Simulation summary

Compound; Theory; Se-I distance to the leaving ligand in the reactant [Å]; Total Wiberg-Mayer bond order to the leaving ligand; Relaxed force constant of the bond that breaks [N/m]; Bader charge on the leaving ligand in the reactant [e]; Electronic dissociation energy to unrelaxed fragments [kJ/mol]
gas-phase reaction SeMeI → SeMe + I; PBE0-D3(BJ); 2.504; 0.99; 192; -0.07; 222